{"formula": "bare amorphous HfO2", "case": "recoil ejection of O from the surface, single recoil event of 11.13 eV, O knocked outward at 0° to the surface normal, starting 1.21 Å below the highest atom, 3 O-Hf bonds to the substrate, 1.19 nm² supercell at 0 K", "xc": "r2SCAN molecular dynamics", "remark": "a learned potential made the glass", "vertical rise Δz of O at 59.83 fs [angstrom]": 3.51, "vertical rise Δz of O at 77.35 fs [angstrom]": 4.02}
{"formula": "bare tetragonal SrTiO3(001), SrO-ended", "case": "recoil ejection of O from the surface, kick along the outward normal to the O atom, which has 1 O-Ti and 4 O-Sr bonds to the surface and is outermost, 1.21 nm² cell at 0 K, one trajectory after a recoil of 10.05 eV", "xc": "r2SCAN molecular dynamics", "remark": "the fragment may still share charge with the slab where its flight was stopped", "vertical rise Δz of O at 4.98 fs [angstrom]": 0.54, "vertical rise Δz of O at 10.36 fs [angstrom]": 1.07, "vertical rise Δz of O at 15.29 fs [angstrom]": 1.52, "vertical rise Δz of O at 21.96 fs [angstrom]": 2.05, "vertical rise Δz of O at 29.52 fs [angstrom]": 2.59, "vertical rise Δz of O at 36.47 fs [angstrom]": 3.03}